Computed values

With PBEsol, we obtain for O8 Si1 Sn6 in F-43m, No. 216 a G_Hill of 21.28 GPa, an E_Hill of 54.69 GPa, an elastic modulus C11 of 61.46 GPa and an elastic modulus C12 of 32.80 GPa.

Calculations on a neutral Ga-on-Al antisite in ScTiCu4GaAl in P4/mmm (32-atom cell, from the pure elements) with r2SCAN yield a defect formation energy of 0.23 eV.